Calculated properties

rev-vdW-DF2 run on BaPd3Te2 (space group P321) finished: formation energy = -0.54 eV atom⁻¹